DFT results

When HfZr$_{2}$TaSe$_{8}$ (space group P2/m) is calculated with rev-vdW-DF2, the V/N is 24.1 Å³/atom. We ran DFT (PBEsol) on Al6P3AsSb2 (space group P3m1) and found that its V/N is 23.6 Å³/atom. We ran HSE06 hybrid DFT on K$_{2}$CdSiTe$_{4}$ (space group I$\bar{4}$2m) (I$\bar{4}$2m-ordered, unlike-pair fraction 33%) and found that its V/N is 33.6 Å³/atom. We ran PET-OMat-S (machine-learned potential) on CoNiB (space group Aem2) and found that its V/N is 8.7 Å³/atom.